DFT results

Crystal; System; Theory; Remark; Peak cross-section of the O K-edge absorption (1st of 3 peaks) [Mb]; Peak cross-section of the O K-edge absorption (2nd of 3 peaks) [Mb]; Peak cross-section of the O K-edge absorption (3rd of 3 peaks) [Mb]
amorphous InGaZnO4 (cooled at 3 K/ps); "O atom (neighbours Ga at 1.83 Å (which has 4 O), Ga at 1.84 Å (4 O), In at 2.33 Å (4 O); 3.62 Å from the defect) at an O vacancy (charge 0; the missing O was bonded to 1 In, 1 Ga and 1 Zn; nearest metals Zn at 1.5 Å, In at 1.6 Å, Ga at 2.6 Å, Ga at 3.3 Å and In at 3.7 Å), 1 eV broadening, energy scale calibrated to ZnO's measured peak"; r2SCAN with half a core hole; "not checked against measurements; a learned potential made the glass"; 1.13; 0.93; 0.66